DFT results

Within HSE06 hybrid DFT, the (100) surface of CsKPdH4 in I-4m2 (12.1 Å film) is found to have a film thickness measured between the outermost atomic centers of 10.88 Å and a shortest interatomic distance d_min of 1.628 Å. The (10-11) surface of Sc4S in R-3m (5.8 Å film) was studied in r2SCAN meta-GGA (remark: doubtful: the cells may differ in a second way, such as a distortion that only some of them made, so their differences needn't come from the stated change), where its film thickness measured between the outermost atomic centers equals 4.199 Å and its shortest interatomic distance d_min equals 2.539 Å. A (110) slab of Rb2CdZn2O4 in C2/m (d_slab = 6.5 Å) was studied in HSE06 hybrid DFT, where its film thickness measured between the outermost atomic centers equals 6.313 Å and its shortest interatomic distance d_min equals 1.827 Å. Within HSE06 hybrid DFT, a (110) slab of NaPbIrH6 in F-43m (d_slab = 10.4 Å) is found to have a film thickness measured between the outermost atomic centers of 9.936 Å and a shortest interatomic distance d_min of 1.641 Å. A (010) slab of K5H3F2 in C2/m (d_slab = 5.8 Å) was studied in r2SCAN meta-GGA, where its film thickness measured between the outermost atomic centers equals 3.906 Å and its shortest interatomic distance d_min equals 2.587 Å. Within HSE06 hybrid DFT, a (100) slab of K2MgH3F in Immm (d_slab = 9.9 Å) is found to have a film thickness measured between the outermost atomic centers of 8.200 Å and a shortest interatomic distance d_min of 1.930 Å. A (11-20) slab of RbHS in R3m (d_slab = 7.7 Å) was studied in HSE06 hybrid DFT, where its film thickness measured between the outermost atomic centers equals 6.245 Å and its shortest interatomic distance d_min equals 1.344 Å. Within HSE06 hybrid DFT, a (11-20) slab of FrK2H3 in P-3m1 (d_slab = 8.3 Å) is found to have a film thickness measured between the outermost atomic centers of 7.015 Å and a shortest interatomic distance d_min of 2.676 Å. A (110) slab of TiVCrMn in P4mm (d_slab = 10.2 Å) was studied in r2SCAN meta-GGA (remark: doubtful: the cells may be in different spin or electronic states, so their differences needn't come from the stated change), where its film thickness measured between the outermost atomic centers equals 8.404 Å and its shortest interatomic distance d_min equals 2.360 Å. A (11-20) slab of CsInVCl6 in P312 (d_slab = 9.8 Å) was studied in r2SCAN meta-GGA (remark: not the ground state; doubtful: the cell's symmetry or starting geometry may have kept it from a lower structure), where its film thickness measured between the outermost atomic centers equals 9.917 Å and its shortest interatomic distance d_min equals 2.276 Å. Within HSE06 hybrid DFT, the (100) surface of AcHO2 in P21/m (8.7 Å film) is found to have a film thickness measured between the outermost atomic centers of 8.439 Å and a shortest interatomic distance d_min of 0.959 Å. Within HSE06 hybrid DFT, the (110) surface of Cs5HF4 in I4/m (20.1 Å film) is found to have a film thickness measured between the outermost atomic centers of 19.18 Å and a shortest interatomic distance d_min of 2.788 Å.